Relaxed structures from a DFT study of a neutral Cd atom on In's site in clean InP(001)-2×4 with mixed dimers

They can include metastable forms and reference structures, such as a clean host or a free molecule. Learned potentials proposed many of the starting structures, and made any amorphous part.

A slab (CdH24In81P82, net moment 1 μB), relaxed in r2SCAN+rVV10 with the first 56 atoms held:
188
Lattice="16.6476 0 0 0 16.6476 0 0 0 27.5" pbc="T T F"
H 0.994 0 6
H 3.168 0 6
H 7.33 0 6
H 9.317 0 6
H 11.492 0 6
H 15.654 0 6
H 3.168 4.162 6
H 5.155 4.162 6
H 7.33 4.162 6
H 11.492 4.162 6
H 13.479 4.162 6
H 15.654 4.162 6
H 0.994 8.324 6
H 3.168 8.324 6
H 7.33 8.324 6
H 9.317 8.324 6
H 11.492 8.324 6
H 15.654 8.324 6
H 3.168 12.486 6
H 5.155 12.486 6
H 7.33 12.486 6
H 11.492 12.486 6
H 13.479 12.486 6
H 15.654 12.486 6
P 2.081 0 6.929
P 6.243 0 6.929
P 10.405 0 6.929
P 14.567 0 6.929
P 2.081 4.162 6.929
P 6.243 4.162 6.929
P 10.405 4.162 6.929
P 14.567 4.162 6.929
P 2.081 8.324 6.929
P 6.243 8.324 6.929
P 10.405 8.324 6.929
P 14.567 8.324 6.929
P 2.081 12.486 6.929
P 6.243 12.486 6.929
P 10.405 12.486 6.929
P 14.567 12.486 6.929
In 2.081 2.081 8.4
In 6.243 2.081 8.4
In 10.405 2.081 8.4
In 14.567 2.081 8.4
In 2.081 6.243 8.4
In 6.243 6.243 8.4
In 10.405 6.243 8.4
In 14.567 6.243 8.4
In 2.081 10.405 8.4
In 6.243 10.405 8.4
In 10.405 10.405 8.4
In 14.567 10.405 8.4
In 2.081 14.567 8.4
In 6.243 14.567 8.4
In 10.405 14.567 8.4
In 14.567 14.567 8.4
P 4.174 2.047 9.876
P 12.515 2.048 9.877
P 0.021 2.109 9.871
P 8.344 2.112 9.869
P 0.02 6.216 9.867
P 8.344 6.214 9.868
P 4.176 6.28 9.877
P 12.513 6.28 9.878
P 0.021 10.428 9.871
P 4.173 10.368 9.875
P 8.344 10.435 9.869
P 12.515 10.369 9.877
P 0.02 14.536 9.869
P 8.344 14.536 9.867
P 4.175 14.6 9.877
P 12.514 14.6 9.878
In 4.18 4.164 11.313
In 12.559 4.164 11.314
In 0.045 8.32 11.321
In 8.369 8.324 11.311
In 4.179 12.482 11.313
In 12.56 12.483 11.315
In 0.045 16.645 11.314
In 8.369 16.646 11.309
In 4.226 0 11.392
In 12.61 0.001 11.391
In 0.095 4.166 11.363
In 8.419 4.165 11.369
In 4.228 8.325 11.397
In 12.608 8.326 11.396
In 0.094 12.482 11.363
In 8.419 12.486 11.37
P 6.316 0.001 12.821
P 10.47 0.002 12.775
P 6.282 4.163 12.763
P 10.504 4.163 12.809
P 14.65 4.173 12.81
P 2.108 8.314 12.837
P 6.318 8.332 12.828
P 10.467 8.332 12.783
P 6.281 12.481 12.762
P 10.505 12.481 12.808
P 14.651 12.483 12.811
P 2.106 16.641 12.831
P 2.137 4.172 12.853
P 14.678 8.316 12.88
P 2.136 12.482 12.854
P 14.68 16.642 12.874
In 6.284 14.544 14.249
In 10.495 14.572 14.25
In 2.088 2.082 14.306
In 6.309 2.101 14.256
In 10.47 2.074 14.257
In 14.69 2.109 14.306
In 2.091 6.243 14.344
In 6.288 6.226 14.253
In 14.69 6.219 14.343
In 10.491 6.254 14.253
In 2.091 10.397 14.32
In 6.316 10.43 14.272
In 10.464 10.403 14.272
In 14.689 10.423 14.32
In 14.691 14.538 14.328
In 2.089 14.562 14.329
P 4.207 2.101 15.704
P 8.39 2.101 15.712
P 12.572 2.1 15.705
P 4.213 6.227 15.745
P 8.39 6.236 15.674
P 12.567 6.228 15.744
P 4.212 10.416 15.719
P 8.39 10.45 15.74
P 12.568 10.416 15.719
P 4.204 14.542 15.731
P 8.39 14.548 15.662
P 12.576 14.544 15.73
P 0.066 2.1 15.88
P 0.066 6.231 15.928
P 0.066 10.403 15.893
P 0.066 14.55 15.91
In 4.192 0.012 17.134
In 12.601 0.012 17.136
In 8.387 8.315 17.132
In 8.387 16.622 17.117
In 4.229 4.144 17.218
In 12.54 4.145 17.216
In 8.394 4.19 17.176
In 4.199 8.335 17.165
In 12.595 8.335 17.166
In 4.231 12.468 17.221
In 8.394 12.543 17.221
In 12.539 12.469 17.219
In 0.064 0.017 17.382
In 0.071 4.145 17.447
In 0.064 8.331 17.426
In 0.071 12.465 17.43
P 6.296 16.576 18.546
P 10.487 16.576 18.537
P 6.313 8.291 18.584
P 10.471 8.292 18.574
P 6.353 4.176 18.68
P 10.426 4.176 18.687
P 6.331 12.548 18.702
P 10.449 12.548 18.709
P 2.207 0.06 18.84
P 14.578 0.058 18.849
P 2.23 4.107 18.905
P 14.548 4.108 18.895
P 2.224 8.375 18.876
P 14.561 8.373 18.885
P 2.217 12.421 18.893
P 14.562 12.421 18.883
In 3.236 14.58 19.824
In 13.544 14.575 19.825
In 13.484 6.249 19.863
In 3.295 6.252 19.861
In 6.484 2 20.034
In 10.308 1.995 20.037
In 3.473 2.054 20.011
In 13.311 2.056 20.005
In 3.485 10.392 20.039
In 13.298 10.394 20.037
In 6.518 10.389 20.067
In 10.268 10.384 20.068
In 6.178 6.245 20.238
In 10.601 6.251 20.234
In 6.048 14.606 20.301
In 10.732 14.61 20.298
In 8.39 15.765 21.35
Cd 8.388 7.657 21.396
P 8.394 1.655 21.7
P 8.392 10.165 21.768

A slab (CdH24In81P82, net moment 1 μB), relaxed in r2SCAN+rVV10 with the first 56 atoms held:
188
Lattice="16.6476 0 0 0 16.6476 0 0 0 27.5" pbc="T T F"
H 0.994 0 6
H 3.168 0 6
H 7.33 0 6
H 9.317 0 6
H 11.492 0 6
H 15.654 0 6
H 3.168 4.162 6
H 5.155 4.162 6
H 7.33 4.162 6
H 11.492 4.162 6
H 13.479 4.162 6
H 15.654 4.162 6
H 0.994 8.324 6
H 3.168 8.324 6
H 7.33 8.324 6
H 9.317 8.324 6
H 11.492 8.324 6
H 15.654 8.324 6
H 3.168 12.486 6
H 5.155 12.486 6
H 7.33 12.486 6
H 11.492 12.486 6
H 13.479 12.486 6
H 15.654 12.486 6
P 2.081 0 6.929
P 6.243 0 6.929
P 10.405 0 6.929
P 14.567 0 6.929
P 2.081 4.162 6.929
P 6.243 4.162 6.929
P 10.405 4.162 6.929
P 14.567 4.162 6.929
P 2.081 8.324 6.929
P 6.243 8.324 6.929
P 10.405 8.324 6.929
P 14.567 8.324 6.929
P 2.081 12.486 6.929
P 6.243 12.486 6.929
P 10.405 12.486 6.929
P 14.567 12.486 6.929
In 2.081 2.081 8.4
In 6.243 2.081 8.4
In 10.405 2.081 8.4
In 14.567 2.081 8.4
In 2.081 6.243 8.4
In 6.243 6.243 8.4
In 10.405 6.243 8.4
In 14.567 6.243 8.4
In 2.081 10.405 8.4
In 6.243 10.405 8.4
In 10.405 10.405 8.4
In 14.567 10.405 8.4
In 2.081 14.567 8.4
In 6.243 14.567 8.4
In 10.405 14.567 8.4
In 14.567 14.567 8.4
P 4.176 2.045 9.875
P 12.512 2.046 9.878
P 0.02 2.105 9.868
P 8.345 2.111 9.868
P 0.02 6.217 9.867
P 8.345 6.216 9.868
P 4.177 6.281 9.877
P 12.511 6.281 9.879
P 0.02 10.429 9.869
P 4.175 10.369 9.875
P 8.344 10.435 9.869
P 12.513 10.369 9.877
P 0.02 14.538 9.867
P 8.345 14.536 9.868
P 4.177 14.602 9.877
P 12.511 14.6 9.88
In 8.372 -0.001 11.31
In 4.189 4.162 11.31
In 12.549 4.163 11.315
In 0.045 8.322 11.318
In 8.37 8.325 11.314
In 4.189 12.484 11.313
In 12.546 12.482 11.318
In 0.045 16.644 11.316
In 4.237 0.001 11.395
In 12.597 0 11.395
In 0.095 4.162 11.356
In 8.423 4.164 11.366
In 4.237 8.326 11.397
In 12.595 8.327 11.4
In 0.093 12.485 11.359
In 8.419 12.486 11.371
P 6.326 0.008 12.829
P 10.462 -0.001 12.793
P 2.141 4.165 12.839
P 6.291 4.159 12.762
P 10.499 4.166 12.819
P 14.648 4.161 12.796
P 2.112 8.317 12.829
P 6.324 8.333 12.835
P 10.46 8.335 12.798
P 2.139 12.489 12.842
P 6.287 12.481 12.769
P 10.495 12.475 12.822
P 14.645 12.488 12.801
P 2.112 16.644 12.826
P 14.673 8.315 12.872
P 14.674 16.641 12.868
In 2.101 2.083 14.303
In 6.324 2.107 14.271
In 10.461 2.079 14.271
In 14.69 2.104 14.302
In 2.101 6.237 14.32
In 6.306 6.22 14.252
In 14.68 6.208 14.319
In 10.48 6.256 14.272
In 2.105 10.405 14.303
In 6.327 10.431 14.284
In 10.441 10.401 14.3
In 14.669 10.428 14.303
In 6.302 14.548 14.254
In 14.673 14.539 14.32
In 2.097 14.565 14.318
In 10.48 14.565 14.268
P 4.216 2.113 15.708
P 8.393 2.124 15.748
P 12.574 2.092 15.703
P 4.22 6.208 15.72
P 8.384 6.245 15.706
P 12.574 6.213 15.734
P 4.214 10.428 15.716
P 12.563 10.421 15.721
P 8.385 14.531 15.703
P 12.568 14.536 15.74
P 4.213 14.561 15.72
P 8.376 10.443 15.79
P 0.072 2.093 15.863
P 0.068 6.209 15.886
P 0.064 10.415 15.856
P 0.063 14.566 15.883
In 4.193 0.025 17.134
In 12.599 0.009 17.14
In 4.243 8.318 17.121
In 12.579 8.325 17.144
In 8.387 16.628 17.13
In 12.543 4.133 17.217
In 4.254 4.151 17.233
In 8.395 4.215 17.234
In 8.341 8.308 17.203
In 4.28 12.493 17.205
In 12.501 12.465 17.236
In 0.029 8.324 17.337
In 8.355 12.534 17.292
In 0.063 0.018 17.376
In 0.087 4.136 17.423
In 0.024 12.478 17.377
P 10.488 8.245 18.573
P 6.291 16.599 18.554
P 10.49 16.566 18.551
P 6.346 4.224 18.739
P 10.456 4.194 18.717
P 6.243 8.298 18.651
P 2.204 0.073 18.83
P 14.581 0.056 18.844
P 2.203 8.27 18.764
P 14.585 8.36 18.832
P 2.2 12.533 18.808
P 6.286 12.521 18.79
P 10.434 12.5 18.764
P 2.231 4.108 18.89
P 14.579 4.088 18.869
P 14.562 12.435 18.867
In 13.558 6.234 19.826
In 3.212 10.387 19.823
In 13.545 14.584 19.834
In 3.305 6.22 19.897
In 3.266 14.636 19.867
In 6.489 2.023 20.041
In 10.31 2.002 20.031
In 3.466 2.064 20.018
In 13.328 2.059 20.017
Cd 6.839 10.376 20.03
In 13.38 10.376 19.994
In 10.424 10.299 20.124
In 10.752 6.25 20.313
In 6.14 6.298 20.345
In 6.088 14.621 20.3
In 10.734 14.591 20.312
In 8.485 7.477 21.422
In 8.414 15.787 21.37
P 8.404 1.673 21.705
P 8.584 9.972 21.823

A slab (CdH24In81P82, net moment 1 μB), relaxed in r2SCAN+rVV10 with the first 56 atoms held:
188
Lattice="16.6476 0 0 0 16.6476 0 0 0 27.5" pbc="T T F"
H 0.994 0 6
H 3.168 0 6
H 7.33 0 6
H 9.317 0 6
H 11.492 0 6
H 15.654 0 6
H 3.168 4.162 6
H 5.155 4.162 6
H 7.33 4.162 6
H 11.492 4.162 6
H 13.479 4.162 6
H 15.654 4.162 6
H 0.994 8.324 6
H 3.168 8.324 6
H 7.33 8.324 6
H 9.317 8.324 6
H 11.492 8.324 6
H 15.654 8.324 6
H 3.168 12.486 6
H 5.155 12.486 6
H 7.33 12.486 6
H 11.492 12.486 6
H 13.479 12.486 6
H 15.654 12.486 6
P 2.081 0 6.929
P 6.243 0 6.929
P 10.405 0 6.929
P 14.567 0 6.929
P 2.081 4.162 6.929
P 6.243 4.162 6.929
P 10.405 4.162 6.929
P 14.567 4.162 6.929
P 2.081 8.324 6.929
P 6.243 8.324 6.929
P 10.405 8.324 6.929
P 14.567 8.324 6.929
P 2.081 12.486 6.929
P 6.243 12.486 6.929
P 10.405 12.486 6.929
P 14.567 12.486 6.929
In 2.081 2.081 8.4
In 6.243 2.081 8.4
In 10.405 2.081 8.4
In 14.567 2.081 8.4
In 2.081 6.243 8.4
In 6.243 6.243 8.4
In 10.405 6.243 8.4
In 14.567 6.243 8.4
In 2.081 10.405 8.4
In 6.243 10.405 8.4
In 10.405 10.405 8.4
In 14.567 10.405 8.4
In 2.081 14.567 8.4
In 6.243 14.567 8.4
In 10.405 14.567 8.4
In 14.567 14.567 8.4
P 4.174 2.047 9.876
P 12.515 2.05 9.876
P 0.021 2.11 9.871
P 8.344 2.113 9.869
P 0.021 6.217 9.868
P 8.344 6.214 9.868
P 4.176 6.279 9.877
P 12.513 6.28 9.878
P 0.021 10.426 9.872
P 4.174 10.366 9.876
P 8.344 10.434 9.87
P 12.515 10.368 9.877
P 0.021 14.535 9.869
P 8.343 14.536 9.868
P 4.175 14.601 9.876
P 12.513 14.602 9.875
In 8.365 -0.001 11.309
In 4.18 4.163 11.315
In 12.557 4.165 11.315
In 0.049 8.319 11.323
In 8.367 8.323 11.313
In 4.18 12.483 11.311
In 12.56 12.485 11.309
In 0.045 16.645 11.313
In 4.227 0.001 11.392
In 12.608 0.002 11.388
In 0.097 4.166 11.365
In 8.416 4.165 11.37
In 4.229 8.323 11.398
In 12.607 8.325 11.396
In 0.099 12.481 11.363
In 8.416 12.486 11.37
P 6.314 0.005 12.824
P 10.469 0.005 12.773
P 6.281 4.16 12.767
P 10.502 4.164 12.811
P 14.65 4.173 12.808
P 2.111 8.311 12.841
P 6.318 8.329 12.832
P 10.467 8.33 12.785
P 6.279 12.48 12.764
P 10.506 12.486 12.803
P 14.651 12.489 12.804
P 2.106 16.639 12.828
P 2.139 4.172 12.856
P 14.678 8.315 12.879
P 2.141 12.478 12.855
P 14.677 16.643 12.87
In 6.282 14.546 14.248
In 10.494 14.576 14.246
In 2.091 2.078 14.306
In 6.304 2.102 14.268
In 10.464 2.075 14.257
In 14.687 2.109 14.302
In 6.285 6.222 14.258
In 14.695 6.217 14.342
In 10.487 6.252 14.259
In 2.107 10.394 14.324
In 6.307 10.428 14.274
In 10.466 10.407 14.263
In 14.692 10.429 14.308
In 14.689 14.54 14.324
In 2.09 14.561 14.325
In 2.097 6.241 14.352
P 4.201 2.103 15.713
P 8.39 2.105 15.72
P 12.568 2.102 15.702
P 8.386 6.228 15.683
P 12.57 6.224 15.743
P 4.219 10.394 15.743
P 12.572 10.427 15.71
P 8.392 10.461 15.728
P 4.202 14.539 15.73
P 8.39 14.555 15.659
P 12.574 14.552 15.728
P 4.218 6.215 15.758
P 0.062 2.093 15.871
P 0.068 6.229 15.928
P 0.069 10.412 15.878
P 0.064 14.551 15.905
In 4.188 0.01 17.135
In 12.599 0.019 17.138
In 8.381 8.326 17.109
In 12.61 8.342 17.144
In 8.383 16.625 17.122
In 4.221 4.14 17.248
In 12.529 4.141 17.219
In 8.37 4.187 17.199
In 4.207 8.304 17.201
In 4.233 12.466 17.22
In 8.393 12.55 17.214
In 12.539 12.477 17.214
In 0.064 0.015 17.378
In 0.087 4.133 17.438
In 0.095 8.345 17.405
In 0.075 12.466 17.42
P 10.478 8.301 18.54
P 6.291 16.561 18.548
P 10.486 16.586 18.542
P 6.344 8.326 18.606
P 6.343 4.14 18.703
P 10.419 4.186 18.7
P 6.336 12.575 18.7
P 10.446 12.565 18.704
P 2.202 0.056 18.837
P 14.576 0.063 18.847
P 2.21 4.12 18.914
P 14.556 4.088 18.881
P 2.215 8.345 18.883
P 14.583 8.392 18.86
P 2.214 12.424 18.89
P 14.565 12.43 18.877
In 13.561 6.252 19.811
In 3.228 14.582 19.827
In 13.545 14.583 19.825
In 6.457 1.977 20.045
In 10.286 2.002 20.045
In 3.447 2.067 20.008
In 13.301 2.053 20.02
In 3.264 6.239 20.005
In 3.451 10.373 20.009
In 10.312 10.39 20.033
In 13.317 10.4 20.015
Cd 6.083 6.233 20.116
In 6.46 10.425 20.06
In 10.723 6.278 20.203
In 6.036 14.613 20.311
In 10.734 14.622 20.304
In 8.371 7.592 21.257
In 8.383 15.76 21.357
P 8.378 1.645 21.708
P 8.4 10.104 21.707

A slab (CdH24In81P82, net moment 1 μB), relaxed in r2SCAN+rVV10 with the first 56 atoms held:
188
Lattice="16.6476 0 0 0 16.6476 0 0 0 27.5" pbc="T T F"
H 0.994 0 6
H 3.168 0 6
H 7.33 0 6
H 9.317 0 6
H 11.492 0 6
H 15.654 0 6
H 3.168 4.162 6
H 5.155 4.162 6
H 7.33 4.162 6
H 11.492 4.162 6
H 13.479 4.162 6
H 15.654 4.162 6
H 0.994 8.324 6
H 3.168 8.324 6
H 7.33 8.324 6
H 9.317 8.324 6
H 11.492 8.324 6
H 15.654 8.324 6
H 3.168 12.486 6
H 5.155 12.486 6
H 7.33 12.486 6
H 11.492 12.486 6
H 13.479 12.486 6
H 15.654 12.486 6
P 2.081 0 6.929
P 6.243 0 6.929
P 10.405 0 6.929
P 14.567 0 6.929
P 2.081 4.162 6.929
P 6.243 4.162 6.929
P 10.405 4.162 6.929
P 14.567 4.162 6.929
P 2.081 8.324 6.929
P 6.243 8.324 6.929
P 10.405 8.324 6.929
P 14.567 8.324 6.929
P 2.081 12.486 6.929
P 6.243 12.486 6.929
P 10.405 12.486 6.929
P 14.567 12.486 6.929
In 2.081 2.081 8.4
In 6.243 2.081 8.4
In 10.405 2.081 8.4
In 14.567 2.081 8.4
In 2.081 6.243 8.4
In 6.243 6.243 8.4
In 10.405 6.243 8.4
In 14.567 6.243 8.4
In 2.081 10.405 8.4
In 6.243 10.405 8.4
In 10.405 10.405 8.4
In 14.567 10.405 8.4
In 2.081 14.567 8.4
In 6.243 14.567 8.4
In 10.405 14.567 8.4
In 14.567 14.567 8.4
P 4.173 2.047 9.876
P 12.515 2.05 9.877
P 0.02 2.109 9.872
P 8.344 2.113 9.869
P 0.021 6.216 9.868
P 8.344 6.214 9.867
P 4.176 6.279 9.877
P 12.513 6.28 9.878
P 0.021 10.426 9.872
P 4.173 10.366 9.876
P 8.344 10.433 9.869
P 12.515 10.367 9.877
P 0.021 14.536 9.868
P 8.345 14.537 9.866
P 4.175 14.602 9.875
P 12.513 14.603 9.876
In 8.368 -0.001 11.308
In 4.178 4.163 11.314
In 12.56 4.165 11.316
In 0.049 8.319 11.324
In 8.365 8.322 11.313
In 4.179 12.484 11.31
In 12.559 12.485 11.31
In 0.046 16.644 11.315
In 4.226 0.001 11.392
In 12.606 0.003 11.391
In 0.097 4.165 11.364
In 8.415 4.166 11.37
In 4.227 8.323 11.399
In 12.609 8.324 11.398
In 0.099 12.482 11.362
In 8.419 12.487 11.367
P 6.317 0.003 12.82
P 10.467 0.007 12.778
P 6.28 4.162 12.764
P 10.503 4.162 12.808
P 14.652 4.174 12.811
P 2.109 8.31 12.843
P 6.316 8.328 12.831
P 10.467 8.331 12.782
P 6.282 12.484 12.756
P 10.506 12.485 12.805
P 14.65 12.489 12.803
P 2.106 16.64 12.831
P 2.137 4.172 12.857
P 14.68 8.312 12.883
P 2.14 12.481 12.854
P 14.677 16.64 12.871
In 6.284 14.546 14.246
In 10.494 14.575 14.248
In 2.095 2.08 14.31
In 6.307 2.101 14.26
In 10.459 2.079 14.264
In 14.687 2.106 14.3
In 6.273 6.221 14.26
In 10.487 6.251 14.252
In 2.107 10.396 14.322
In 6.311 10.433 14.263
In 10.465 10.405 14.265
In 14.691 10.43 14.306
In 14.687 14.538 14.327
In 2.091 14.561 14.327
In 2.094 6.239 14.356
In 14.702 6.215 14.351
P 4.212 2.104 15.708
P 8.382 2.116 15.726
P 12.569 2.098 15.701
P 8.383 6.229 15.668
P 12.569 6.222 15.738
P 4.226 10.405 15.727
P 12.572 10.427 15.708
P 8.389 10.459 15.728
P 4.207 14.541 15.729
P 12.573 14.545 15.733
P 8.39 14.554 15.661
P 4.208 6.213 15.765
P 0.061 2.089 15.87
P 0.073 6.226 15.948
P 0.067 10.415 15.876
P 0.064 14.549 15.907
In 4.192 0.013 17.13
In 12.6 0.014 17.137
In 8.367 8.32 17.102
In 12.611 8.34 17.138
In 8.383 16.628 17.118
In 12.531 4.14 17.212
In 8.358 4.206 17.202
In 4.205 8.321 17.188
In 4.238 12.466 17.216
In 8.393 12.547 17.214
In 12.532 12.471 17.222
In 4.222 4.132 17.254
In 0.063 0.013 17.38
In 0.09 8.355 17.414
In 0.069 12.465 17.424
In 0.086 4.119 17.45
P 10.472 8.294 18.52
P 6.295 16.582 18.549
P 10.486 16.58 18.538
P 6.33 8.246 18.6
P 6.334 4.218 18.728
P 10.415 4.176 18.687
P 10.439 12.549 18.716
P 6.339 12.557 18.702
P 2.206 0.044 18.834
P 14.575 0.06 18.851
P 2.22 4.017 18.911
P 14.547 4.094 18.886
P 2.225 8.446 18.869
P 14.573 8.387 18.865
P 2.215 12.436 18.886
P 14.559 12.424 18.883
Cd 2.998 6.24 19.77
In 13.532 6.253 19.821
In 3.235 14.581 19.82
In 13.539 14.579 19.828
In 3.469 2.016 20.034
In 6.473 2.016 20.032
In 10.298 1.996 20.042
In 13.303 2.054 20.015
In 3.465 10.42 20.028
In 6.456 10.375 20.027
In 10.292 10.362 20.035
In 13.304 10.393 20.021
In 10.679 6.274 20.176
In 5.85 6.254 20.331
In 6.04 14.613 20.303
In 10.727 14.618 20.304
In 8.305 7.523 21.249
In 8.38 15.775 21.35
P 8.385 1.661 21.702
P 8.373 10.037 21.696

A slab (CdH24In81P82, net moment 1 μB), relaxed in r2SCAN+rVV10 with the first 56 atoms held:
188
Lattice="16.6476 0 0 0 16.6476 0 0 0 27.5" pbc="T T F"
H 0.994 0 6
H 3.168 0 6
H 7.33 0 6
H 9.317 0 6
H 11.492 0 6
H 15.654 0 6
H 3.168 4.162 6
H 5.155 4.162 6
H 7.33 4.162 6
H 11.492 4.162 6
H 13.479 4.162 6
H 15.654 4.162 6
H 0.994 8.324 6
H 3.168 8.324 6
H 7.33 8.324 6
H 9.317 8.324 6
H 11.492 8.324 6
H 15.654 8.324 6
H 3.168 12.486 6
H 5.155 12.486 6
H 7.33 12.486 6
H 11.492 12.486 6
H 13.479 12.486 6
H 15.654 12.486 6
P 2.081 0 6.929
P 6.243 0 6.929
P 10.405 0 6.929
P 14.567 0 6.929
P 2.081 4.162 6.929
P 6.243 4.162 6.929
P 10.405 4.162 6.929
P 14.567 4.162 6.929
P 2.081 8.324 6.929
P 6.243 8.324 6.929
P 10.405 8.324 6.929
P 14.567 8.324 6.929
P 2.081 12.486 6.929
P 6.243 12.486 6.929
P 10.405 12.486 6.929
P 14.567 12.486 6.929
In 2.081 2.081 8.4
In 6.243 2.081 8.4
In 10.405 2.081 8.4
In 14.567 2.081 8.4
In 2.081 6.243 8.4
In 6.243 6.243 8.4
In 10.405 6.243 8.4
In 14.567 6.243 8.4
In 2.081 10.405 8.4
In 6.243 10.405 8.4
In 10.405 10.405 8.4
In 14.567 10.405 8.4
In 2.081 14.567 8.4
In 6.243 14.567 8.4
In 10.405 14.567 8.4
In 14.567 14.567 8.4
P 4.173 2.045 9.873
P 12.515 2.047 9.875
P 0.021 2.109 9.872
P 8.344 2.113 9.87
P 0.02 6.217 9.869
P 8.344 6.217 9.869
P 4.176 6.283 9.877
P 12.513 6.283 9.878
P 0.021 10.427 9.872
P 4.173 10.366 9.875
P 8.344 10.433 9.871
P 12.515 10.368 9.877
P 0.02 14.533 9.87
P 8.344 14.534 9.867
P 4.174 14.601 9.874
P 12.514 14.601 9.875
In 4.182 4.163 11.307
In 12.556 4.164 11.308
In 0.045 8.32 11.323
In 8.369 8.324 11.321
In 4.181 12.483 11.309
In 12.557 12.484 11.311
In 0.045 16.643 11.313
In 8.368 16.646 11.306
In 4.23 0 11.388
In 12.605 0 11.387
In 0.095 4.167 11.363
In 8.419 4.167 11.371
In 4.238 8.326 11.401
In 12.597 8.327 11.401
In 0.094 12.48 11.367
In 8.418 12.485 11.373
P 6.316 0.001 12.822
P 10.469 0.002 12.776
P 6.277 4.163 12.76
P 10.509 4.164 12.807
P 14.647 4.173 12.807
P 2.112 8.315 12.837
P 6.32 8.333 12.84
P 10.466 8.334 12.796
P 6.277 12.482 12.76
P 10.51 12.482 12.806
P 14.647 12.482 12.811
P 2.109 16.636 12.827
P 2.14 4.172 12.85
P 14.674 8.316 12.879
P 2.14 12.481 12.854
P 14.676 16.638 12.87
In 6.288 14.542 14.247
In 10.491 14.57 14.247
In 2.095 2.079 14.294
In 6.315 2.104 14.251
In 10.463 2.078 14.252
In 14.683 2.105 14.294
In 2.102 6.243 14.341
In 6.312 6.221 14.263
In 10.466 6.249 14.264
In 14.678 6.218 14.339
In 2.103 10.397 14.32
In 6.343 10.438 14.284
In 10.436 10.411 14.286
In 14.677 10.423 14.32
In 14.684 14.537 14.326
In 2.096 14.561 14.327
P 4.21 2.096 15.702
P 8.389 2.099 15.72
P 12.569 2.096 15.702
P 8.388 6.242 15.683
P 4.221 10.411 15.726
P 12.559 10.411 15.726
P 4.209 14.537 15.736
P 12.571 14.539 15.735
P 8.39 14.561 15.668
P 4.218 6.228 15.752
P 12.563 6.23 15.75
P 8.388 10.458 15.754
P 0.065 2.087 15.86
P 0.066 6.229 15.915
P 0.066 10.412 15.88
P 0.066 14.553 15.901
In 4.193 0.009 17.132
In 12.6 0.009 17.134
In 8.394 4.212 17.148
Cd 8.387 8.319 17.113
In 8.387 16.627 17.121
In 4.227 4.139 17.211
In 12.542 4.141 17.209
In 4.185 8.333 17.182
In 12.61 8.334 17.182
In 4.233 12.461 17.227
In 8.394 12.536 17.196
In 12.536 12.463 17.225
In 0.064 0.015 17.374
In 0.07 4.132 17.407
In 0.065 8.337 17.393
In 0.071 12.472 17.419
P 10.489 16.579 18.545
P 6.308 8.307 18.583
P 10.478 8.308 18.57
P 6.295 16.579 18.554
P 6.358 4.165 18.678
P 10.421 4.164 18.684
P 6.339 12.566 18.709
P 10.44 12.563 18.716
P 2.205 0.059 18.836
P 14.579 0.056 18.846
P 2.207 4.069 18.887
P 14.571 4.071 18.877
P 2.188 8.399 18.877
P 14.598 8.396 18.887
P 2.209 12.425 18.889
P 14.57 12.426 18.879
In 3.15 6.242 19.823
In 13.625 6.239 19.827
In 3.226 14.578 19.824
In 13.553 14.574 19.827
In 3.473 2.037 20.024
In 6.489 1.999 20.043
In 10.303 1.993 20.046
In 13.311 2.041 20.018
In 6.481 10.393 20.033
In 10.314 10.386 20.035
In 5.98 6.261 20.125
In 10.795 6.267 20.118
In 3.452 10.408 20.078
In 13.334 10.411 20.072
In 6.036 14.616 20.312
In 10.743 14.619 20.308
In 8.39 7.571 21.153
In 8.39 15.762 21.356
P 8.394 1.654 21.712
P 8.395 10.056 21.698
